DFT results

HSE06 run on isoferroplatinum (FePt3), under biaxial strain of -1.6% in the (001) plane (remark: not the ground state) finished: density of electronic states g(E) within roughly 0.2 eV on either side of the Fermi level = 0.342 states/eV per atom, spin polarisation of the electronic states near the Fermi level = -17.99 %, maximum site-projected spin moment = 3.833 μB, elastic strain energy = 7.837 meV atom⁻¹, average in-plane stress (tensile positive) = -5.418 GPa [measured: unstrained FePt3 (Cu3Au type, Pm-3m): ordered moment = 3.3 μB (for Fe, atomically ordered, neutron diffraction)]
rMS-RPBEl run on Ag2CdSiSe4 [I-42m, No. 121], uniaxially strained by +1% along [001] finished: average volume per atom = 26.3 Å³/atom
HSE06 run on Ag2Ni5 [I4/mmm, No. 139] (remark: doubtful: the cell isn't fully relaxed) finished: calculated bandgap = 0.00 eV
SevenNet-0 (machine-learned potential) run on Ge2Sn5Si [Cmm2, No. 35], under biaxial strain of +3% in the (001) plane (remark: without LO-TO splitting) finished: highest-frequency Γ mode without LO–TO splitting = 310 cm-1
r2SCAN run on CaCo2Ge2 [I4/mmm, No. 139] finished: lowest zone-centre optic mode frequency (negative when imaginary) = 152.9 cm-1
PBEsol run on RbNa2AgS2 [Pnnm, No. 58] finished: ⟨ε_∞⟩ = 3.875, directionally averaged long-wavelength refractive index = 1.968
r²SCAN+rVV10 run on GaAlSeS [P3m1, No. 156], under biaxial strain of -3% in the (0001) plane finished: calculated min. direct gap = 2.737 eV
MEAM (force field) run on CoPd3 [P4/mmm], +2% biaxial strain in the (001) plane (remark: without LO-TO splitting) finished: highest-frequency Γ mode without LO–TO splitting = 301 cm-1
vdW-DF3-opt2 run on Sr2CuZn [R3m, No. 160], uniaxial ε_[11-20] = +3.6%, ε_⊥ = 0 finished: calculated bandgap = 0.00 eV
HSE12 run on CaRuPtSi2 [I-4m2, No. 119] finished: lowest zone-centre optic mode frequency (negative when imaginary) = 150.5 cm-1
r²SCAN+D3(BJ) run on 1T-TaS2 finished: lowest zone-centre optic mode frequency (negative when imaginary) = 224.8 cm-1
SevenNet-0 (machine-learned potential) run on In3Ga2As2Bi3 [R3m, No. 160] finished: formation energy per atom = -0.07 eV per atom
r2SCAN run on Sc4La3BiO12 [P1, No. 1] finished: average volume per atom = 13.4 Å³/atom
PBEsol run on Sr2Ca2Mg2P2BiSb [Cm, No. 8] finished: average volume per atom = 28.1 Å³/atom
PBEsol run on NiZnGa [Pmmm, No. 47] finished: density of electronic states g(E) within roughly 0.2 eV on either side of the Fermi level = 0.377 states/eV per atom, average band velocity magnitude at E_F = 7.103 10⁵ m/s, Voigt–Reuss–Hill shear modulus = 56.24 GPa, polycrystalline Young's modulus (Hill) = 145.8 GPa, Poisson's ratio ν_H in the Hill approximation = 0.296, longitudinal sound speed in the polycrystalline material = 5.146 km s⁻¹
PBEsol run on MgCdHg2S4 [Cm, No. 8] finished: lowest zone-centre optic mode frequency (negative when imaginary) = 26.17 cm-1
PBEsol run on Pb3Hf2SnO9 [P3m1, No. 156] finished: Debye temperature from elastic constants = 347.0 K
LDA run on CdHgBe4S6 [P3m1, No. 156] finished: harmonic average of the effective mass of holes over crystal directions = 0.639 m0
r²SCAN+rVV10 run on CuIrGa2 [Fm-3m, No. 225] (remark: doubtful: it includes the strain energy of another functional's geometry) finished: formation energy per atom = -0.24 eV per atom
r2SCAN run on SiO2 [I4/m] finished: mass per unit volume = 3.539 g/cm^3, mean NN distance = 1.762 angstrom, a-axis lattice constant = 9.194 angstrom, cell length c = 2.668 angstrom, mean distance between the silicon site and the 6 closest atoms = 1.781 angstrom [measured: SiO2 (hexagonal): density = 2650 kg/m³ (298 K)]
r²SCAN+SOC run on B19 MoIr [Pmma, No. 51], uniaxially strained by -3% along [001] (remark: doubtful) finished: elastic strain energy = 21.81 meV atom⁻¹
r2SCAN run on ScInN2 [R3m, No. 160], uniaxially strained by -0.75% along [0001] finished: a-axis lattice constant = 3.513 angstrom, cell length c = 16.86 angstrom, mass per unit volume = 5.192 g/cm^3, mean NN distance = 2.113 angstrom, minimum distance from Sc to its nearest neighbors = 2.086 angstrom, distance from scandium to the furthest atom in its first coordination sphere = 2.118 angstrom
HSE06+BSE run on KNa2CuO2 [I4mm, No. 107] finished: exciton binding energy (lowest direct state) = 1.681 eV
HISS+SOC run on Ta3In [P4/mmm, No. 123] finished: Debye temperature from elastic constants = 312.6 K
SevenNet-0 (machine-learned potential) run on Cs2K2ZnP2 [R-3m] (remark: without LO-TO splitting) finished: highest-frequency Γ mode without LO–TO splitting = 355 cm-1
HSE06 run on B3NP2 [Imm2] finished: calculated bandgap = 1.58 eV
HSE06 run on Zr4PdZn [Cmmm] finished: calculated bandgap = 0.00 eV
r2SCAN run on ZrTiN2 [Pmmn, No. 59] finished: average volume per atom = 10.8 Å³/atom
PBEsol run on Zr3Ti3Sn2Si [P-62m, No. 189] finished: formation energy per atom = -0.68 eV per atom
PBEsol run on Mo2WRh5 [Amm2] finished: average volume per atom = 14.1 Å³/atom
LDA run on Cd7S4Te3 [R3m, No. 160] (remark: doubtful: it includes the strain energy of another functional's geometry) finished: formation energy per atom = -0.49 eV per atom
r2SCAN run on Hf3PbO8 [Immm, No. 71], -3% (001) biaxial strain, out-of-plane dimension fixed finished: lowest zone-centre optic mode frequency (negative when imaginary) = -27.19 cm-1, ⟨ε_∞⟩ = 4.609, directionally averaged long-wavelength refractive index = 2.147